Calculated properties

Task: estimate the r²SCAN result for Na4CdTl3 (P-4m2, no. 115).
Answer: principal EFG component Vzz at the Cd site -1.18 ×10²¹ V/m² and EFG asymmetry parameter η at the Cd site 0.00

Q: What does r²SCAN shifted to the HSE06 gap give for ScRuSbO6 (P42nm, no. 102)?
A: The refractive index perpendicular to the c axis at 589 nm is 2.30 and the real part of the refractive index for E ∥ c at 589 nm is 2.52.

Q: What does r²SCAN give for ScNi5Al7 (Imm2, no. 44)?
A: The formation energy is -0.61 eV atom⁻¹.

Q: What does r²SCAN+rVV10 give for K3ICl2 (P-3m1, no. 164)?
A: The convex hull distance ΔE_hull is 15 meV/atom, the cohesion energy is 3.21 eV atom⁻¹, the ρ_calc is 2.55 g cm⁻³ and the spin-orbit-corrected formation energy per atom is -2.069 eV atom⁻¹.

Task: estimate the r²SCAN+U result for K2NiF4 (I4/mmm, no. 139).
Answer: K0 55 GPa
Experimentally, it has a bulk modulus of 56.3 GPa (powder, 298 K, high-pressure XRD).

Q: What does r²SCAN give for Ru3AlSi2 (P4/mmm)?
A: The imaginary dielectric function ε2 (interband only) at 0.5 eV is 15, the imaginary dielectric function ε2 (interband only) at 0.75 eV is 4.3, the imaginary dielectric function ε2 (interband only) at 1 eV is 2.0, the imaginary dielectric function ε2 (interband only) at 1.25 eV is 1.3, the imaginary dielectric function ε2 (interband only) at 1.5 eV is 1.6 and the imaginary dielectric function ε2 (interband only) at 2 eV is 5.5.

Task: estimate the r²SCAN result for Mg3Rh4Ge (I4/mmm, no. 139).
Answer: hyperbolic spectral bandwidth Δ(ħω) 0.00 eV and mean ε2 over 800–2500 nm (interband only, no Drude term) 19

Task: estimate the r²SCAN result for Ba2CuF7 (C2/c, no. 15).
Answer: C11 69.1 GPa, C12 37.5 GPa, C13 22.5 GPa, C22 60.9 GPa, C23 42.0 GPa and C33 127 GPa